{"formula": "SrCoSi₆", "sg": "P4/mmm", "xc": "LDA", "D(E) averaged from about 0.2 eV below to about 0.2 eV above E_F [states/eV per atom]": 0.280}
{"formula": "CsNa₂SbSeS₃", "sg": "Cm", "xc": "GGA-PBEsol", "K_0 [GPa]": 19}